First-principles data

Crystal & Symmetry & System & Method & Remark & Result \\
\hline
Cd1 In2 S6 Se2 Sn2 & Imm2, No. 44 & - & r2SCAN+rVV10 & - & density 4.97 g/cm³; energy above competing phases 21 meV/atom; cohesive energy 3.52 eV/atom \\
Cd3TeSe2 & P3m1 & (01-14) surface & r2SCAN+rVV10 & - & surface energy 0.42 J/m² \\
Ba3 O14 & Amm2, No. 38 & - & r2SCAN+rVV10 & - & largest atomic moment 0.55 μB; magnetisation 0.37 T; size of the spin polarisation at Fermi level 100 %; lead of parallel spins over the best other order 5 meV per magnetic atom \\
Al1 Be2 Ir3 & P-3m1, No. 164 & (01-12) facet & r²SCAN & - & surface energy 2.64 J/m² \\
Li2 Na1 O7 P2 Tl1 & C222_1, No. 20 & - & HSE & - & theoretical band gap 5.86 eV \\
Pb1 Sn7 Te8 & R3m, No. 160 & - & r2SCAN+rVV10 & - & bulk modulus 36 GPa \\
Al6 Mg1 O16 Sc4 & C2, No. 5 & - & DD-r2SCANH & - & theoretical band gap 7.05 eV \\
Ge6 Ho2 Pt1 & Cmce, No. 64 & - & r²SCAN & - & formation energy -0.66 eV per atom \\
Fe40 Ti1 Zn7 & Cm, No. 8 & - & r²SCAN & - & density 7.81 g/cm³; energy above competing phases 27 meV/atom; cohesive energy 4.20 eV/atom; states at Fermi level 0.64 per eV per atom \\
B3 Ir1 Nb2 & P-3m1, No. 164 & - & r²SCAN & - & net magnetic moment 0.00 μB per atom \\
Co2 Ga1 Pa1 & Fm-3m, No. 225 & - & r²SCAN & - & formation energy -0.25 eV per atom \\
Al4 As5 In1 Te1 Zn1 & Pmc2_1, No. 26 & - & derived from a search for surface states (r2SCAN) & - & share of the crystal's semilocal gap that the face keeps 99 % \\
Dy3 Si4 Sr1 & Pmmn, No. 59 & - & r2SCAN+rVV10 & 4f moments left out & net magnetic moment 0.00 μB per atom \\
Fe5SiN6 & C2 & - & r²SCAN & - & formation energy -0.34 eV per atom \\
CuBS2 & Pna21 & - & r2SCAN+rVV10 & - & bulk modulus 125 GPa \\
Ba2 I1 P1 & R-3m, No. 166 & - & HSE & - & theoretical band gap 2.01 eV \\
Fe1 Ge1 W1 & F-43m, No. 216 & (110) facet, without spin polarization & r²SCAN & - & work function 4.62 eV \\
Ge8 P1 Pt4 & Pm-3m, No. 221 & - & r²SCAN & - & net magnetic moment 0.00 μB per atom \\
Zn3Ga4Al3Ge3N13 & C2221 & - & r²SCAN & - & density 5.49 g/cm³; energy above competing phases 10 meV/atom; cohesive energy 4.59 eV/atom \\
Cu3 La4 Li1 O4 Se4 & P-42m, No. 111 & - & r²SCAN & - & theoretical band gap 2.07 eV \\
K1 Na1 O7 Tl2 V2 & P3, No. 143 & - & r²SCAN & - & formation energy -2.17 eV per atom \\
Hf1 O3 Pb1 & R3c, No. 161 & (11-26) facet & r²SCAN & - & surface energy 1.18 J/m² \\
N1 Sc1 Zr2 & P-3m1, No. 164 & - & r²SCAN & - & bulk modulus 113 GPa \\
Cu2 Ir2 Zn3 & Ibam, No. 72 & - & r²SCAN & - & formation energy -0.01 eV per atom \\